[r²SCAN] zinc on the Al sublattice at the Σ3 (111)[1-10] symmetric tilt grain boundary in NiAl with the CsCl structure, boundary loaded with 1.76 solute atoms per nm² (remark: the solute's site lies off the boundary plane): nearest-neighbour Zn–Ni spacing (minimum) = 2.37 Å, nearest-neighbour Zn–Al spacing (minimum) = 2.80 Å, Bader charge on the zinc solute = 0.14 e, Δδ_n (normal expansion, relative to clean GB) = -0.01 Å